DFT results

DFT-HSE06 run on oxygen vacancy in amorphous In–W–O (In:W = 5:1), mean over 7 sites with 4 In around the O site (remark: a learned potential made the glass; not checked against measurements; the RPA puts such levels lower in energy; single trapped electrons weren't searched, and may be lower in hybrids; leaves out sites that trap nothing; at some sites another trap is over 1 eV lower) finished: (2+/0) thermodynamic transition level below the conduction band edge = -0.03 eV, depth of the ε(+2/0) transition level below the CBM, after any downhill hop at each charge = -0.06 eV
DFT-r2SCAN run on interstitial H in amorphous In-Sn-O with an In/Sn atomic ratio of 5/1, mean over sites (remark: a learned potential made the glass; not checked against measurements; the RPA puts such levels lower in energy; some of its traps are shallow in r2SCAN, and may ionise in a larger cell) finished: (1+/1−) thermodynamic transition level below the conduction band edge = -1.35 eV, depth of the ε(+1/-1) transition level below the CBM, after any downhill hop at each charge = -1.35 eV
HSE06 (relaxed in HSE06) run on Cl-doped amorphous Ga-Zn-O (one Cl_O, Ga:Zn = 1:1), at an O site originally bonded to Ga at 1.86 Å, Ga at 1.87 Å, Zn at 1.93 Å (remark: a learned potential made the glass; not checked against measurements; one site in one model; the ion has left its site, so it's more like an interstitial near a neutral vacancy) finished: (1+/1−) thermodynamic transition level below the conduction band edge = -0.28 eV
HSE06 (relaxed in HSE06) run on interstitial O in amorphous Ga-Zn-O with an Ga/Zn atomic ratio of 1/5, at a site where it rests at charge 0 as a peroxide ion, with O bonded to Ga at 1.93 Å, Zn at 2.03 Å, Zn at 2.18 Å, and O bonded to Zn at 2.07 Å, Ga at 2.25 Å (remark: a learned potential made the glass; not checked against measurements, and a related check on crystals missed; one site in one model; includes a lasting rearrangement of the glass) finished: (1−/2−) thermodynamic transition level below the conduction band edge = 1.39 eV, (1−/2−) thermodynamic transition level above the valence band edge = 1.15 eV
DD-PBE0 run on interstitially incorporated O₂ molecule in amorphous indium-zinc oxide (In:Zn molar ratio of 1:5), at a site beside a void where it rests at charge 0 as a triplet O2 molecule, with O bonded to Zn at 2.33 Å, Zn at 2.38 Å, Zn at 2.41 Å, and O bonded to Zn at 2.23 Å, Zn at 2.45 Å (remark: a learned potential made the glass; not checked against measurements, and a related check on crystals missed; one site in one model) finished: (1−/2−) thermodynamic transition level below the conduction band edge = 0.52 eV
DFT-HSE06 run on missing oxygen atom in amorphous In-Ga-Zn oxide with In, Ga and Zn in the atomic ratio 1:3:2, 168-atom sample no. 1 (remark: a learned potential made the glass; not checked against measurements; the RPA puts such levels lower in energy; corrected for the glass's own relaxation) finished: (+2/0) charge transition level below the conduction band minimum, between the most stable site of each charge state = -0.10 eV
DD-PBE0 run on oxygen interstitial (O_i) in a-In-Ga-Zn-O with In:Ga:Zn = 3:2:1, at a site where it rests at charge 0 as a peroxide ion, with O bonded to Ga at 1.89 Å, Ga at 2.06 Å, and O bonded to Ga at 2.08 Å, In at 2.15 Å, In at 2.34 Å (remark: a learned potential made the glass; not checked against measurements, and a related check on crystals missed; one site in one model) finished: (0/2−) thermodynamic transition level below the conduction band edge = 1.27 eV, (0/2−) thermodynamic transition level above the valence band edge = 2.12 eV
DFT-HSE06 run on hexagonal lanthanum(III) oxide in P3̄m1, vanadium substituting for La (remark: less sure for a partly filled d or f shell; r2SCAN misplaces the host's 4f levels; a charge may not be stable; the host's gap may be too narrow; this method missed its lab check) finished: (2−/3−) thermodynamic transition level below the conduction band edge = 0.20 eV
HISS run on self-trapped holes (a peroxide at charge +2) in amorphous In-Ga-Zn oxide (In:Ga:Zn = 2:3:1), on atoms within a few Å of an O site at the top of the valence band, originally bonded to Ga at 1.90 Å, Zn at 1.96 Å, In at 2.09 Å (remark: a learned potential made the glass; not checked against measurements, and a related check on crystals missed; a single hole may be bound too weakly; one site in one model) finished: (2+/1+) thermodynamic transition level below the conduction band edge = 1.61 eV, (2+/1+) thermodynamic transition level above the valence band edge = 2.14 eV
DFT-r2SCAN run on interstitial O in amorphous In-Zn-O with an In/Zn atomic ratio of 5/1, at a site where it rests at charge 0 as a peroxide ion, with O bonded to In at 2.26 Å, In at 2.33 Å, and O bonded to Zn at 2.06 Å, In at 2.29 Å, In at 2.36 Å (remark: a learned potential made the glass; not checked against measurements, and a related check on crystals missed; the RPA puts such levels lower in energy; one site in one model; includes a lasting rearrangement of the glass) finished: (0/2−) thermodynamic transition level below the conduction band edge = 0.37 eV
HSE06 (relaxed in HSE06) run on interstitial H in amorphous In-Sb-O with an In/Sb atomic ratio of 5/1, mean over sites (remark: a learned potential made the glass; not checked against measurements; the RPA puts such levels lower in energy) finished: position of the (+1/-1) defect level below the bottom of the conduction band (hydride centres only in the -1 state) = -1.40 eV
HSE06 (relaxed in HSE06) run on one Cl atom replacing one O atom in amorphous In-Ga-Zn oxide (In:Ga:Zn atomic ratio 1:1:2), at an O site originally bonded to Ga at 1.88 Å, Zn at 2.02 Å, Zn at 2.07 Å, Zn at 2.08 Å (remark: a learned potential made the glass; not checked against measurements; one site in one model; one of its charges may have a lower form; may include the glass's own relaxation) finished: (1+/1−) thermodynamic transition level below the conduction band edge = -1.28 eV
HSE06 (relaxed in HSE06) run on interstitial O in amorphous In-Zn-O with an In/Zn atomic ratio of 1/3, at a site where it rests at charge 0 as a peroxide ion, with O bonded to Zn at 1.98 Å, Zn at 2.04 Å, Zn at 2.42 Å, and O bonded to Zn at 1.98 Å, Zn at 2.04 Å (remark: a learned potential made the glass; not checked against measurements, and a related check on crystals missed; the RPA puts such levels lower in energy; one site in one model; includes a lasting rearrangement of the glass) finished: (0/2−) thermodynamic transition level below the conduction band edge = 0.55 eV
DD-RSH-CAM run on molybdenite (molybdenum(IV) sulfide) in P6₃/mmc, Co substituting for Mo (Co_Mo) (remark: less sure for a partly filled d or f shell; this method missed its lab check) finished: (1−/2−) thermodynamic transition level below the conduction band edge = 0.49 eV
DFT-r2SCAN run on interstitially incorporated O₂ molecule in amorphous gallium-zinc oxide (Ga:Zn molar ratio of 2:1), mean over sites beside voids (remark: a learned potential made the glass; not checked against measurements, and a related check on crystals missed) finished: (0/2−) thermodynamic transition level below the conduction band edge = 0.67 eV, (0/1−) thermodynamic transition level below the conduction band edge = 0.72 eV, (1−/2−) thermodynamic transition level below the conduction band edge = 0.63 eV
DFT-r2SCAN run on interstitial H in amorphous In-W oxide (In:W = 14:1), 156-atom sample no. 5 (remark: a learned potential made the glass; not checked against measurements; the RPA puts such levels lower in energy) finished: +1/-1 charge-state transition level measured downward from the CBM (each charge at its preferred site, non-hydride configurations excluded at -1) = -1.42 eV, (+1/-1) charge transition level below the conduction band minimum, between the most stable site of each charge state = -1.03 eV
HSE06 (relaxed in HSE06) run on interstitial H in amorphous In-Sn-Zn oxide (In:Sn:Zn = 4:1:1), 150-atom sample no. 3 (remark: a learned potential made the glass; not checked against measurements; the RPA puts such levels lower in energy) finished: +1/-1 charge-state transition level measured downward from the CBM (each charge at its preferred site, non-hydride configurations excluded at -1) = -1.36 eV, (+1/-1) charge transition level below the conduction band minimum, between the most stable site of each charge state = -1.05 eV
DD-PBE0 run on oxygen interstitial (O_i) in a-In-Ga-Zn-O with In:Ga:Zn = 2:1:3, at a site where it rests at charge 0 as a peroxide ion, with O bonded to Zn at 2.01 Å, Ga at 2.13 Å, Zn at 2.39 Å, and O bonded to Zn at 1.98 Å, Zn at 2.09 Å, In at 2.50 Å (remark: a learned potential made the glass; not checked against measurements, and a related check on crystals missed; a single hole may be bound too weakly; one site in one model; includes a lasting rearrangement of the glass) finished: (1−/2−) thermodynamic transition level below the conduction band edge = 1.07 eV, (1−/2−) thermodynamic transition level above the valence band edge = 1.83 eV
DFT-r2SCAN run on interstitial O in amorphous Ga-Zn-O with an Ga/Zn atomic ratio of 1/2, at a site where it rests at charge 0 as a peroxide ion, with O bonded to Zn at 1.97 Å, Zn at 2.04 Å, Zn at 2.20 Å, and O bonded to Zn at 2.01 Å, Ga at 2.20 Å, Zn at 2.50 Å (remark: a learned potential made the glass; not checked against measurements, and a related check on crystals missed; the RPA puts such levels lower in energy; one site in one model) finished: (0/2−) thermodynamic transition level below the conduction band edge = 0.87 eV
dielectric-dependent range-separated hybrid r²SCAN run on O on N's site beside O on N's site in free-standing monolayer h-BN (remark: the conduction band edge is a weakly bound state; such values missed their lab check) finished: (2+/1+) thermodynamic transition level below the conduction band edge = 5.69 eV, donor ionization energy (1+/0) = 3.96 eV, (0/1−) thermodynamic transition level below the conduction band edge = 0.91 eV
HISS run on O interstitial in amorphous InGaZnO₄ (cooling rate 3 K/ps), at a site where it rests at charge 0 as a peroxide ion, with O bonded to Ga at 2.01 Å, In at 2.19 Å, In at 2.30 Å, and O bonded to Zn at 1.96 Å, In at 2.42 Å (remark: a learned potential made the glass; not checked against measurements, and a related check on crystals missed; one site in one model) finished: (0/2−) thermodynamic transition level below the conduction band edge = 1.19 eV, (0/2−) thermodynamic transition level above the valence band edge = 2.37 eV